Computed values

crystal; space group; method; volume [Å³/atom]
tetragonal HgAt; I4/mmm, no. 139; r²SCAN+rVV10; 36.9
tetragonal Li2CaSiS4; I-42m, no. 121; r²SCAN+rVV10; 19.1